Computed values

## ZrHfSSe3 (Cm, #8), nanosheet, 1 layer
r²SCAN+D3(BJ) results
ionisation energy: 6.05 eV